First-principles data

bilayer of GaSe-type GaInS2 (S-In-Ga-S from the bottom) on PtSe2 in AbC CaaC stacking, stacking notation starts at the bottom, capitals mark anions, common in-plane lattice imposed on the layers | rev-vdW-DF2 (remark: not checked against measurements; sensitive to the choice of valence shells) | energy relative to AbC AbbA stacking 80.36 meV per unit cell | interlayer spacing between the facing atomic planes 3.655 Å